Simulation summary

- the gas-phase dissociation HfEtCl2⁺ (rearranged) → HfEtCl⁺ (rearranged) + Cl: ωB97M-V//ωB97X-D3(BJ) (remark: not checked against measurements) dissociation energy at 0 K 5.11 eV
- bare ruthenium(0001), reaction toluidine → C7H8N* + H* (by N-H scission; toluidine = p-toluidine), 1.01 nm² cell: r²SCAN+rVV10 (remark: not checked against measurements) reaction energy (from the separated reactants to the adsorbed products, with the surface annealed) -3.65 eV
- Co (space group No. 194), unsupported 1.78-nm-thick nanosheet with (0001) faces, made, 9 atomic layers: r²SCAN on rescaled PBEsol geometries density of states at the Fermi level 0.764 states/(eV atom)
- gas-phase reaction LaCp2(iBu) → LaCp2 + iBu: ωB97M(2)//PBE0-D3(BJ) (remark: not checked against measurements) bond dissociation enthalpy at 298 K 265.0 kJ/mol